First-principles data

Compound & Space group & Method & Cell volume per atom [Å3/atom] \\
\hline
monoclinic O6 Sb1 Sr2 Tl1 & P2₁/c & r2SCAN meta-GGA & 14.0 \\